With r²SCAN, we obtain for Pd4SiP (#62) a (ρλ)_max (worst transport axis) of 25.5 ×10⁻¹⁶ Ω m².

Calculations on YMg3Ir (P21/m) with r²SCAN yield an EFG Vzz (Y) of 9.68 ×10²¹ V/m² and an Y-site field-gradient asymmetry parameter of 0.01.